crystal	symmetry	system	method	remark	result
Sr4SiAs4	P-43n, no. 218	-	r²SCAN+rVV10	-	max. principal κL (300 K, BTE, r2SCAN) 2.24 W/(m·K)
Ga2PdLu	Cmcm, no. 63	-	optB86b-vdW	-	cell volume per atom 17.7 Å^3/atom
La7Ta3W4O30	P-1	-	r²SCAN with the gap of HSE06, with independent particles	-	largest principal refractive index in the long-wavelength limit 2.21; effective single-oscillator energy 8.7 eV
Lu2SiI2	R-3m, no. 166	-	G0W0 with spin-orbit coupling	-	calculated band gap Eg 0.59 eV
SnPdSrSb(010)	Cmcm, no. 63	-	r²SCAN+rVV10	-	specific surface energy 0.79 J/m²
Tb5GeTe4	I4/m, no. 87	-	r²SCAN+rVV10	4f moments left out	magnetic moment 0.00 μ_B/atom
GaAuLi2	F-43m, no. 216	-	DFT-r2SCAN	-	enthalpy of formation -0.53 eV/atom
BaSr2Y2Cu2PtO10	Cm	-	r²SCAN+U	-	lowest zone-centre optical mode frequency 59 cm⁻¹
Mo3W4	I4/mmm, no. 139	-	DFT-r2SCAN	-	Drude plasma frequency calculated with r2SCAN 7.39 eV; r2SCAN square-wire resistivity ρ (w = 8 nm, T = 300 K) 17.8 μΩ cm; phonon contribution to the resistivity at 77 K (Ziman formula, r2SCAN meta-GGA) 0.75 μΩ cm; electron transport lifetime τtr at 300 K (Drude model, r2SCAN) 14.2 fs; r2SCAN relative temperature coefficient of the electron-phonon resistivity, d(ln ρ)/dT, at 300 K 0.376 % per K; ratio of the largest to the smallest principal resistivity calculated with r2SCAN 1.01
Sr8P5I(110)	I-4, no. 82	-	r²SCAN+rVV10	may be polar	specific surface energy 0.77 J/m²
In2GeS	I-42d, no. 122	-	r²SCAN+rVV10	-	BTE-calculated LTC along the a axis at 300 K using r2SCAN 8.57 W/(m·K); r2SCAN lattice thermal conductivity κL in the b direction at 300 K from the phonon Boltzmann equation 8.57 W/(m·K); lattice thermal conductivity κL in the c direction at 300 K from the phonon BTE with the r2SCAN functional 8.00 W/(m·K); phonon mean free path at which the normalized cumulative κL reaches 0.5 (BTE with r2SCAN, T = 300 K) 116.2 nm; average LTC at 300 K excluding isotope scattering, from r2SCAN Boltzmann transport calculations 8.49 W/(m·K); four-phonon contribution to the total scattering rate of heat-carrying phonons at 300 K (BTE, r2SCAN) 23.3 %
HgCu2GeTeSe3	Cm, no. 8	-	DFT-HSE06	-	calculated band gap Eg 0.48 eV
AlGeO3	P-31m, no. 162	-	DFT-r2SCAN	-	shear modulus 77 GPa; tensile modulus 197 GPa
CdCsAsO4	P21/m, no. 11	-	DFT-r2SCAN	-	compression modulus 35 GPa
AlCo3Si5	C2/c, no. 15	-	DFT-r2SCAN	-	lowest of the three principal plasma energies 4.83 eV; principal plasma energy ratio ħω_p,mid/ħω_p,max 0.88
ScMg2SbO6	R3, no. 146	-	DFT-r2SCAN	-	r2SCAN-calculated ε_inf 3.68
Ti4ON3	Pm-3m	(100) surface	DFT-r2SCAN	-	specific surface energy 1.40 J/m²
Ca3NiSn3	C2/m	-	r²SCAN+rVV10	-	shear modulus 31 GPa; tensile modulus 79 GPa
KFeF4 (potassium tetrafluoroferrate(III))	Cmcm, no. 63	-	r²SCAN+U	-	volumetric mass density 3.10 g/cm³; E_compound − E_competing phases -13 meV/atom
FeOF (iron(III) oxyfluoride)	P42/m, no. 84	-	DFT-HSE06	-	double refraction at 193 nm calculated from HSE06 hybrid-functional bands 0.004; n(193 nm, HSE06) 1.79
Ga8As7P	F-43m	-	DFT-r2SCAN	-	shear modulus 49 GPa; tensile modulus 120 GPa
diopside (CaMgSi2O6)	C2/c	(110) surface	DFT-r2SCAN	-	E_vac − E_VBM 7.34 eV
Mg2ZnO3	Immm	-	DFT-HSE06	-	calculated band gap Eg 4.76 eV
BaZn2Ge2	I4/mmm	-	DFT-r2SCAN	-	shear modulus 39 GPa; tensile modulus 97 GPa